Calculated properties

Task: estimate the ωB97M-V//PBE0-D3(BJ) result for the gas-phase reaction Sr(NEtMe)2 → Sr(NEtMe) + NEtMe (remark: not checked against measurements).
Answer: reaction enthalpy for bond cleavage at 298 K 262.4 kJ/mol, ΔrG (298 K, 1 bar) 205 kJ/mol, ΔrG (500 K, 1 bar) 165 kJ/mol and ΔrG (700 K, 1 bar) 125 kJ/mol